C<sub>15</sub>H<sub>14</sub>ClN<sub>5</sub>O<sub>4</sub> in C2/c by r2SCAN+rVV10 → electron band mass 6.20 m₀